With r2SCAN, we obtain for a (10-12) slab of YbCuSi (P6_3/mmc, no. 194) (CuSi-terminated, with 2 Yb beneath) an average surface stress (f_xx + f_yy)/2 (positive in tension) of 1.5 N/m.
With HSE06, we obtain for a (110) slab of antimony pentoxide (C2/c, no. 15) (O-terminated, with SbO beneath, from the bulk band edges) a valence band maximum below the vacuum level of 8.2 eV.
With r2SCAN, we obtain for a (10-10) slab of LaPt2In (P6_3/mmc, no. 194) (terminated by 2 In, with LaPt2 beneath) an electron work function of 3.9 eV.
Calculations on the point defect F_O in Aurivillius-phase calcium bismuth tantalate (Cmc2_1, no. 36) (on the 4a site, fractional coordinates 0, 0.33, 0.43) with r²SCAN with HSE06 band edges (remark: further charges may be stable) yield a N_unpaired (q = +1) of 0.00 and a N_unpaired (q = 0) of 1.
With r²SCAN+U, we obtain for a (10-11) slab of CuFeO3 (R-3, no. 148) (O-terminated, with Cu, O and Fe beneath) a vertical relaxation of surface oxygen (negative towards the centre of the slab) of -0.24 Å.
With r2SCAN, we obtain for Co diffusing interstitially in carbon (diamond-cubic, neutral charge state, unpaired electrons: 1) a ΔE_m for three-dimensional migration of 0.40 eV.
Calculations on the (130) surface of HfSe3 (Cmcm) (ending in Se over Se (out of HfSe), Hf (out of HfSe), Se and Se) with r²SCAN+rVV10 yield a surface energy of 0.4 J/m^2.
With PBE0, we obtain for the As_Si–C_O center in α-quartz silica (remark: As_Si–C_O(+1) can rearrange into a lower defect; As_Si–C_O can rearrange into a lower defect) a pair binding energy for As_Si^{+1} + C_O^{0} → (As_Si-C_O)^{+1} (positive if bound) of 1.89 eV.